First-principles data

trigonal Zr₅Hg₄C₂N₂ (space group P3m1)
functional: r²SCAN
net magnetic moment μ: 0.00 μB/atom

orthorhombic Ni₃Si₂ (space group Pnma)
functional: r²SCAN
net magnetic moment μ: 0.00 μB/atom

monoclinic NH₄Mg₃AlSi₃O₁₀(OH)₂ (space group P2₁)
functional: HSE
net magnetic moment μ: 0.00 μB/atom

triclinic Lu₃TaV₇SiO₂₄ (space group P1)
functional: HSE
net magnetic moment μ: 0.00 μB/atom

cubic TaCoPtZn (space group F4̄3m)
functional: r²SCAN
net magnetic moment μ: 0.00 μB/atom

Ti13Ir8Sn3O3 (space group R-3m)
functional: r²SCAN
net magnetic moment μ: 0.00 μB/atom

trigonal W₇Sb₈Se₁₄ (space group P3)
functional: r2SCAN+D4
net magnetic moment μ: 0.00 μB/atom

trigonal Ti₁₉C₁₆O₄ (space group P3̄m1)
functional: r²SCAN
net magnetic moment μ: 0.00 μB/atom

triclinic CaLa₄CeNb₆O₂₄ (space group P1̄)
functional: r²SCAN
net magnetic moment μ: 0.00 μB/atom

cubic RbF (space group Pm3̄m)
functional: r²SCAN
net magnetic moment μ: 0.00 μB/atom

cubic LiInSe₂ (space group Fd3̄m)
functional: r²SCAN
net magnetic moment μ: 0.00 μB/atom

Hf2Ti6N7 (space group Fm-3m)
functional: r²SCAN
net magnetic moment μ: 0.00 μB/atom

cubic Ti₁₇Ru₃₁Ge₁₆ (space group I4̄3m)
functional: r²SCAN
net magnetic moment μ: 0.00 μB/atom

tetragonal Li₈SrPb₃Ge₄S₁₆ (space group I4̄m2)
functional: r²SCAN
net magnetic moment μ: 0.00 μB/atom

Fe₂SiO₄ spinel
functional: r2SCAN+U
remark: the magnetic order is undecided
net magnetic moment μ: 0.00 μB/atom

rhombohedral BaPbAl₄O₂(BO₃)₄ (space group R3̄)
functional: r²SCAN
net magnetic moment μ: 0.00 μB/atom

orthorhombic CoNi (space group Pmma)
functional: r²SCAN
net magnetic moment μ: 1.32 μB/atom
experiment: Co0.5Ni0.5 (alloy, fcc, Fm-3m): saturation moment per atom 1.173 μB (298 K)

rhombohedral Ag₂₄Si₇BO₃₂ (space group R3)
functional: r²SCAN
remark: the magnetic order is undecided
net magnetic moment μ: 0.12 μB/atom

orthorhombic Ga₈Ge (space group Fmmm)
functional: r²SCAN
net magnetic moment μ: 0.00 μB/atom

monoclinic Mg₃V₂O₅ (space group C2/m)
functional: r2SCANh
net magnetic moment μ: 0.00 μB/atom

tetragonal HfTiWGa₄ (space group I4̄m2)
functional: r²SCAN
net magnetic moment μ: 0.00 μB/atom

tetragonal CrO(PO₄) (space group P4/n)
functional: r²SCAN
net magnetic moment μ: 0.14 μB/atom

NaLa2Sb2TeSeI (space group P4/nmm)
functional: r2SCAN+rVV10
net magnetic moment μ: 0.00 μB/atom

Y3Bi2Cu4O6 (space group P-3m1)
functional: r²SCAN
net magnetic moment μ: 0.00 μB/atom

monoclinic Cu₅Sn₄ (space group C2/m)
functional: r²SCAN
net magnetic moment μ: 0.00 μB/atom

trigonal Ni₂ScTe₄ (space group P3̄m1)
functional: r2SCAN+rVV10
remark: the magnetic order is undecided
net magnetic moment μ: 0.18 μB/atom

orthorhombic V₁₅AlB₁₆ (space group Pmm2)
functional: r²SCAN
net magnetic moment μ: 0.00 μB/atom

monoclinic BiO (space group C2/m)
functional: r2SCAN+rVV10
net magnetic moment μ: 0.00 μB/atom

rhombohedral Y₅Zr₄N₈F₂ (space group R3̄m)
functional: r2SCAN+rVV10
net magnetic moment μ: 0.00 μB/atom

monoclinic LiMg₂GaTe₄ (space group Pc)
functional: r2SCAN+rVV10
net magnetic moment μ: 0.00 μB/atom

triclinic Nb₄Sb₃Se₄S₄ (space group P1̄)
functional: r2SCAN+rVV10
remark: the magnetic order is undecided
net magnetic moment μ: 0.19 μB/atom

trigonal In₇Te₈Cl₅ (space group P321)
functional: r2SCAN+rVV10
net magnetic moment μ: 0.00 μB/atom